vacancy on the Ga site near the interface of Al2O3 and GaN (0001), depth 0.8 Å in the GaN, Ga-polar (0001) face against Al2O3, interface 1 by TASK (remark: one site in one model; includes a wider rearrangement of the stack; the same calculation in HSE06 missed its lab check) -> transition level above valence band of GaN (-2/-3) 1.59 eV
H interstitial near the SiO2/GaN(1-100) interface, on the a-SiO2 side, 1.9 Å from interface 2, bonds: 1 O at charge +1, 1 Si at charge -1 by TASK (remark: one site in one model; its depth differs with its charge; the same calculation in HSE06 missed its lab check) -> transition level above valence band of GaN (+1/-1) 2.35 eV
Ga dangling bond (backed by three N) with the Ga replaced by Mg, near the interface of Si3N4 on the polar faces of GaN, depth 0.6 Å in the GaN, Ga-polar (0001) face against Si3N4, interface 1 by TASK (remark: one site in one model; a metastable level in HSE06; the same calculation in HSE06 missed its lab check) -> transition level above valence band of GaN (0/-1) 3.10 eV
H interstitial near the Al2SiO5/GaN(0001) interface, 2.5 Å into the amorphous Al2SiO5 from interface 1, the Ga face, (0001), of GaN against Al2SiO5, bonded to 1 O at charge +1, bonded to 1 Al + 1 Si at charge -1 by r2SCAN (remark: one site in one model; a metastable level in HSE06; includes a wider rearrangement of the stack; the same calculation in HSE06 missed its lab check) -> transition level above valence band of GaN (0/-1) 0.64 eV
(V_N + F) near the interface of GaN(0001) with overlying HfO2, depth 1.5 Å in the GaN, Ga-polar (0001) face against HfO2, interface 1 by r2SCAN (remark: one site in one model; a metastable level in HSE06; includes a wider rearrangement of the stack; its depth differs with its charge; the same calculation in HSE06 missed its lab check) -> transition level above valence band of GaN (+1/0) 1.69 eV
missing aluminum atom near the interface of Al0.5Ga0.5N coherently grown on GaN(0001), d = 1.6 Å from interface 1 into Al0.5Ga0.5N, the Ga face (0001) of GaN against Al0.5Ga0.5N, 4-fold N coordination by HSE06 (remark: one site in one model; a metastable level; the defect moves or rebonds away from this site; a broken-symmetry spin state; this method missed its lab check) -> transition level above valence band of GaN (+2/+1) 0.89 eV, transition level below conduction band of GaN (+2/+1) 2.32 eV, transition level above valence band of Al0.5Ga0.5N (+2/+1) 1.21 eV, transition level below conduction band of Al0.5Ga0.5N (+2/+1) 2.94 eV
missing aluminum atom near the interface of Al0.25Ga0.75N coherently grown on GaN(0001), d = 4.2 Å from interface 1 into Al0.25Ga0.75N, the Ga face (0001) of GaN against Al0.25Ga0.75N, 4-fold N coordination by r2SCAN (remark: one site in one model; the defect moves or rebonds away from this site; the same calculation in HSE06 missed its lab check) -> transition level above valence band of GaN (+3/+2) 0.35 eV, transition level above valence band of GaN (+2/0) 0.06 eV